Calculated properties

| Crystal | Symmetry | Case | Functional | Remark | Result |
|---|---|---|---|---|---|
| CsScMnCl6 (cesium scandium manganese chloride) | P312 | - | r2SCAN | - | maximum atom-resolved spin moment 4.528 μ_B |
| RhNi2Sn intermetallic | P4/mmm | - | LDA | doubtful: the smearing may have much effect on the result | maximum atom-resolved spin moment 0.001 μ_B |
| Cl5O2U2 | Cmmm | - | TASK | - | maximum atom-resolved spin moment 1.629 μ_B |
| Ca2CoO3 (calcium cobalt oxide) | C2/m | - | PBEsol | not the ground state | maximum atom-resolved spin moment 2.458 μ_B |
| ClHMnO | Cmc2_1 | - | PBEsol | - | maximum atom-resolved spin moment 4.422 μ_B |
| Hf3VO8 (hafnium vanadium oxide) | P-4m2 | - | HSE06 | - | maximum atom-resolved spin moment 1.037 μ_B |
| ZnCrO2 | Cmmm | - | EV93 | - | maximum atom-resolved spin moment 3.485 μ_B |
| GdAu2Li intermetallic | Fm-3m | - | r2SCAN | - | maximum atom-resolved spin moment 7.199 μ_B |
| InSnCrCl6 (indium tin chromium chloride) | P3 | - | rVV10 | - | maximum atom-resolved spin moment 2.706 μ_B |
| CaCr2S4 (calcium chromium sulfide) | P2/m | ↑↑↓ spin order | LDA+U | - | maximum atom-resolved spin moment 2.870 μ_B; total energy with respect to the solution started from parallel spins -0.334 meV per Cr atom |
| La3FeAl2O9 (lanthanum iron aluminum oxide) | Cmmm | - | r2SCAN | - | maximum atom-resolved spin moment 4.125 μ_B |
| C6H8Cl6Cu2N4 | P-1 | (001) in-plane biaxial strain of -1.6% | r2SCAN+D3(BJ) | not the ground state | maximum atom-resolved spin moment 0.580 μ_B; strain energy 0.902 meV per atom; mean in-plane stress (negative in compression) -0.733 GPa |
| ZnIrF6 (zinc iridium fluoride) | R-3 | - | HSE06 | - | maximum atom-resolved spin moment 0.631 μ_B |
| In3Na2TiO6 | C2/m | - | HSE06 | doubtful: the result may have an error that comes from the set-up or the analysis | maximum atom-resolved spin moment 0.506 μ_B |
| As3H4MnNS6 | R3 | - | TASK | - | maximum atom-resolved spin moment 4.554 μ_B |
| NaLi2MoO4 (sodium lithium molybdenum oxide) | I-42m | - | LDA | - | maximum atom-resolved spin moment 0.668 μ_B; N(E) within ~0.4 eV of E_F 0.404 states/eV per atom; spin polarization around the Fermi energy 39.12 % |
| HfVZr3S10 | P3m1 | - | rev-vdW-DF2 | - | maximum atom-resolved spin moment 1.175 μ_B |
| Fe3GeO4 | I-42m | - | HSEsol | not the ground state | maximum atom-resolved spin moment 3.754 μ_B |
| CsCrTe2 (cesium chromium telluride) | R3m | at 1 GPa | SCAN | - | maximum atom-resolved spin moment 3.040 μ_B |
| Ba2HO3V | Immm | at 12 GPa | AM05 | - | maximum atom-resolved spin moment 1.082 μ_B |
| SrCoPdO6 (strontium cobalt palladium oxide) | P-31m | +2% strain applied along the [0001] axis | r2SCAN | - | maximum atom-resolved spin moment 1.134 μ_B; uniaxial stress (tension positive) 1.290 GPa |
| SrCuCrS3 (strontium copper chromium sulfide) | P2_1/m | 90° spiral magnetic order | PBEsol | - | maximum atom-resolved spin moment 2.710 μ_B; total energy with respect to the solution started from parallel spins 38.50 meV per Cr atom |
| CsNiO2 (cesium nickel oxide) | Cmcm | ferromagnetic | SCAN0 | - | maximum atom-resolved spin moment 0.520 μ_B |
| Ca2FeBiO6 (calcium iron bismuth oxide) | C2/m | - | LAK | not the ground state | maximum atom-resolved spin moment 4.127 μ_B |